AuNi2Lu3 (P4/mmm, tetragonal) by BEEF-vdW -> elastic constant C33 144.1 GPa, elastic constant C44 39.18 GPa, Poisson's ratio (Hill average) 0.315, longitudinal speed of sound in a polycrystal 3.445 km/s, transverse speed of sound in a polycrystal 1.792 km/s, elastic Debye temperature 220.9 K
ZnPt6Sc (P4/mmm, tetragonal) by DFT (PBEsol) -> elastic constant C33 331.7 GPa, elastic constant C44 127.3 GPa, Poisson's ratio (Hill average) 0.314, longitudinal speed of sound in a polycrystal 4.566 km/s, transverse speed of sound in a polycrystal 2.377 km/s, elastic Debye temperature 321.3 K